First-principles data

At the hybrid DFT (HSE06) level, a complex of a Si atom occupying a Hf lattice site and a Si atom occupying a Hf lattice site (SiHf–SiHf) in monoclinic hafnium(IV) oxide shows a pair binding energy for Fermi level at the host's own trapped hole's level (energy cost of separating the pair) of 0.32 eV, a pair binding energy for E_F = E_v + E_g/2 (energy cost of separating the pair) of 0.69 eV and a pair binding energy for neutral defects (energy cost of separating the pair) of 0.69 eV. At the hybrid DFT (HSE06) level, La on Zr's site next to Ti on Hf's site in HfZrO4 (Pc) (an ordered alloy) (remark: the host may rearrange around La_Zr–Ti_Hf(+1); the host may rearrange around La_Zr(+2); the host may rearrange around Ti_Hf(+2)) shows a pair binding energy for Fermi level at the host's own trapped hole's level (energy cost of separating the pair) of 0.06 eV. At the DFT (r2SCAN) level, a complex of a Ca atom occupying an Al lattice site and a vacant Al site (CaAl–VAl) in α-aluminum(III) oxide (R-3c) (remark: Ca_Al–v_Al(0) can rearrange into a lower defect; Ca_Al–v_Al can rearrange into a lower defect; the host may rearrange around v_Al(+1); v_Al can rearrange into a lower defect) shows a pair binding energy for (Ca_Al–Va_Al)[0] formed from Ca_Al[−1] + Va_Al[+1] (energy cost of separating the pair) of 1.31 eV. According to hybrid DFT (HSE06), a complex of an Al atom occupying a Ga lattice site and a Cd atom occupying a Ga lattice site (AlGa–CdGa) in wurtzite gallium mononitride has a pair binding energy for (Al_Ga–Cd_Ga)[0] formed from Al_Ga[0] + Cd_Ga[0] (energy cost of separating the pair) of 0.05 eV and a pair binding energy for (Al_Ga–Cd_Ga)[−1] formed from Al_Ga[0] + Cd_Ga[−1] (energy cost of separating the pair) of 0.06 eV.